WC run on Mn3IrN [P-4m2, #115] finished: average DOS within approximately ±0.4 eV of the Fermi level = 0.668 states/eV per atom, largest on-site spin moment = 2.502 μ_B